Calculated properties

La6LuScO2 [Fm-3m], -1% biaxial strain in the (001) plane by WC → average DOS within approximately ±0.2 eV of the Fermi level 0.891 states/eV per atom
Ga3AlAsP3 [Pmm2, no. 25] by DFT (PBEsol) → enthalpy of formation -0.42 eV/atom
RuNiZnGa [F-43m, no. 216] by PBEsol+DMFT → maximum long-time d-shell magnetic moment in the paramagnetic phase 0.079 μ_B, largest instantaneous d-electron local moment 1.390 μ_B, quasiparticle mass renormalisation 1.270
W5TaAl2 [P-4m2, no. 115] by DFT (r2SCAN) → enthalpy of formation -0.13 eV/atom
Ba2SrH3O3Br3 [R3, no. 146] by hybrid DFT (HSE06) (remark: doubtful: it includes the strain energy of another functional's geometry) → mixing enthalpy with respect to P3m1 SrHOBr and P3m1 BaHOBr -3.521 meV/atom
ordered InP0.25Sb0.75 [R3m, no. 160] by hybrid DFT (HSE06) → average DOS within approximately ±0.2 eV of the Fermi level 0.028 states/eV per atom
AlBNP [Pmc21, no. 26], (100) plane strained biaxially by +3%, remaining dimensions unchanged by GW (G₀W₀@r²SCAN) → theoretical minimum direct band gap 2.020 eV
RbKCaSnO4 [P2/m], +1.5% biaxial strain in the (001) plane by PET-OMat-S (machine-learned potential) → total energy per atom referenced to zero strain 3.921 meV/atom, mean in-plane stress (negative in compression) 2.554 GPa
CaPtN [P4/mmm, no. 123] by optB88-vdW → θ_D^el 342.2 K
Pt2AuCu [P4mm, no. 99] by DFT (PBEsol) → enthalpy of formation -0.04 eV/atom
Mg2Pd [I4/mcm, no. 140] by DFT (r2SCAN) → isotropically averaged Drude plasma energy 4.610 eV, ω_p (basal plane) 5.059 eV, free-carrier plasma energy in the c direction 3.546 eV, direction-averaged ρλ 19.15 10⁻¹⁶ Ω m², (ρλ)_ab 16.09 10⁻¹⁶ Ω m², out-of-plane (c-axis) ρλ product 30.92 10⁻¹⁶ Ω m²
K3NaMoWO8 [P3m1, no. 156], uniaxially strained by +1% along [11-20] by hybrid DFT (HSE06) (remark: doubtful: the cells may differ in a second way, such as a distortion that only some of them made, so their differences needn't come from the stated change; without LO-TO splitting) → highest-frequency Γ mode without LO–TO splitting 976 cm⁻¹
Al4ZrSiO10 [Amm2] by rigid-ion Morse (force field) → θ_D^el 637.4 K
BaIrRh [Imma, no. 74] by hybrid DFT (HSE06) → bulk modulus 124 GPa
SrLaO4 [Cm, no. 8], +0.75% isotropic strain within the (100) plane by hybrid DFT (HSE06) → wavenumber of the lowest-lying optical phonon at the Brillouin zone centre (negative if imaginary) -244.3 cm⁻¹
Zr6Sn2O [Fm-3m] by PET-OMat-S (machine-learned potential) (remark: without LO-TO splitting) → highest-frequency Γ mode without LO–TO splitting 390 cm⁻¹